crystal	symmetry	system	theory	change in volume [%]
rhombohedral ZnZrH6	R-3m	P = 10 GPa	GGA-PBEsol	-7.789
tetragonal HfNbO4	P-4m2	P = 10 GPa	GGA-PBEsol	-4.274